Calculated properties

Calculations on a neutral H vacancy in a sheet of H2P2ZrO6 (33-atom cell, from the pure elements) with MACE-MPA-0 (machine-learned potential) yield a defect formation energy of 1.76 eV.
With PET-OMat-S (machine-learned potential), we obtain for neutral hydrogen in an interstitial position (H_i) in SnZn4SiO8 [I-4] (28-atom cell, chemical potentials of the pure elements) a defect formation energy of 0.49 eV.
Calculations on the neutral nitrogen self-interstitial (N_i) in Zr3CN2 [P-3m1] (24-atom cell, chemical potentials of the pure elements) with PET-OMAD-S (machine-learned potential) yield a defect formation energy of 2.48 eV.
Calculations on a neutral Si-on-Nb antisite in NbMoPd2Si2 [Pmn21] (24-atom cell, from the pure elements) with PET-MAD-S 1.6 (machine-learned potential) yield a defect formation energy of 2.40 eV.
With PBE, we obtain for neutral oxygen in an interstitial position (O_i) in Co4Zr6GeSi5 [Cm] (48-atom cell, chemical potentials of the pure elements) (remark: doubtful: it includes the strain energy of another functional's geometry) a defect formation energy of -3.76 eV.
Calculations on a neutral magnesium-on-silicon antisite defect (MgSi) in SnMg2SiN4 [I-4] (40-atom cell, chemical potentials of the pure elements) with PBE (remark: doubtful: it includes the strain energy of another functional's geometry) yield a defect formation energy of 5.67 eV.
Calculations on a neutral oxygen-site vacancy (VO) (site 5 of 6) in Nb2TaK3O9 [P4mm] (30-atom cell, chemical potentials of the pure elements) with MACE-MPA-0+D3(BJ) (machine-learned potential) yield a defect formation energy of 5.60 eV.
With PBEsol, we obtain for a neutral Al interstitial in NiAs-type AlAs [P63/mmc] (72-atom cell, As-rich) (remark: doubtful) a defect formation energy of 1.42 eV.
With PBEsol, we obtain for a neutral silicon-on-lead antisite defect (SiPb) in PbSiO3 [Pm-3m] (40-atom cell, chemical potentials of the pure elements) a defect formation energy of 1.46 eV.
With PBEsol, we obtain for a neutral Si-on-Sn antisite in Sn2SiGeO8 [Immm] (24-atom cell, from the pure elements) a defect formation energy of -2.14 eV.
Calculations on the neutral tellurium self-interstitial (Te_i) in MoSTe [P-3m1] (36-atom cell, chemical potentials of the pure elements) with PET-OMat-S+D3(BJ) (machine-learned potential) (remark: doubtful: the cells may differ in a second way, such as a distortion that only some of them made, so their differences needn't come from the stated change) yield a defect formation energy of 2.41 eV.
Calculations on a neutral As vacancy in InGaNAs [P3m1] (36-atom cell, from the pure elements) with PBEsol yield a defect formation energy of 1.76 eV.
Calculations on neutral nitrogen in an interstitial position (N_i) in NbTaC2 [R-3m] (32-atom cell, chemical potentials of the pure elements) with PBE yield a defect formation energy of 3.86 eV.
Calculations on a neutral lithium-on-niobium antisite defect (LiNb) in ferroelectric NbLiO3 [R3c] (40-atom cell, chemical potentials of the pure elements) with SCAN (remark: doubtful: it includes the strain energy of another functional's geometry) yield a defect formation energy of 11.63 eV.
With PET-OMat-S (machine-learned potential), we obtain for a neutral N interstitial in WMoCuAl5 [Cmmm] (under +1.5% of biaxial strain in the (110) plane (on the ordered crystal's own axes), 32-atom cell, from the pure elements) a defect formation energy of 0.35 eV.
With PBEsol, we obtain for a neutral tellurium-on-cadmium antisite defect (TeCd) in CdPbSeTe [R3m] (28-atom cell, chemical potentials of the pure elements) (remark: doubtful: it includes the strain energy of another functional's geometry) a defect formation energy of 1.65 eV.